First-principles data

Substitutional antimony on the nitrogen site in w-AlN (charge +2, spin 1, about Cs symmetry, nucleus: Al with 3 N at 1.83 to 1.86 Å and 1 Sb at 2.48 Å, 2.48 Å from the atom with the most spin, mean of 2 alike) was studied in DFT-HSE06 (remark: the isotropic part lacks core polarization), where its ²⁷Al isotropic hyperfine coupling constant equals 0.76 MHz and its b(²⁷Al) = (A∥ − A_iso)/2 equals 5.85 MHz.